First-principles data

At the HSE06@PBE level, the (11-20) surface of α-NaFeO2-type SrHfN2 (R-3m) (6.6 Å film) shows a theoretical band gap of 1.90 eV.